DFT results

[r2SCAN on HSE06 geometries] α-Al2O3 (R-3c), Mo on Al's site, charge +2, spin 1/2, about C1 symmetry, nucleus: O with 3 Al at 1.89 to 2.06 Å and 1 Mo at 1.90 Å, 1.9 Å from the atom with the most spin (remark: in a test radical the isotropic part was over 25% off the all-electron value): ¹⁷O isotropic hyperfine coupling constant = -7.16 MHz, ¹⁷O anisotropic hfi parameter (A∥ − a)/2 = -10.5 MHz
[DD-PBE0 on HSE06 geometries] baddeleyite-type hafnium oxide, Sn_Hf-Y_Hf complex, charge 0, spin 1/2, about C1 symmetry, nucleus: O with 3 Hf at 2.04 to 2.13 Å, 2.77 Å from the atom with the most spin: ¹⁷O isotropic hyperfine coupling constant = -3.53 MHz, ¹⁷O anisotropic hfi parameter (A∥ − a)/2 = -4.20 MHz, ¹⁷O quadrupolar coupling constant C_Q = 0.76 MHz, spin density integrated over the atom's Voronoi cell = 0.023 electrons
[PBEsol on HSE06 geometries] baddeleyite (zirconia), Hf_Zr-Ta_Zr complex, charge 0, spin 1/2, about C1 symmetry, nucleus: O with 1 Ta at 2.12 Å, 1 Hf at 2.16 Å and 2 Zr at 2.26 to 2.28 Å, 2.12 Å from the atom with the most spin: ¹⁷O isotropic hyperfine coupling constant = 1.56 MHz, ¹⁷O anisotropic hfi parameter (A∥ − a)/2 = -2.29 MHz, ¹⁷O quadrupolar coupling constant C_Q = 1.06 MHz, spin density integrated over the atom's Voronoi cell = 0.027 electrons
[PBEsol on HSE06 geometries] rutile tin dioxide, Au_Sn, charge -1, spin 1, about D2h symmetry, nucleus: O with 3 Sn at 2.04 to 2.08 Å, 4.7 Å from the atom with the most spin, mean of 2 alike (remark: the ground state is unsure): ¹⁷O isotropic hyperfine coupling constant = -13.3 MHz, ¹⁷O anisotropic hfi parameter (A∥ − a)/2 = -1.27 MHz, ¹⁷O quadrupolar coupling constant C_Q = 6.43 MHz, spin density integrated over the atom's Voronoi cell = 0.018 electrons